Computed values

| Compound | Space group | Case | Functional | Volume [Å³ per atom] |
|---|---|---|---|---|
| Zr2SSe2Te | Pm | +0.8% uniaxial strain parallel to [001] | rVV10 | 27 |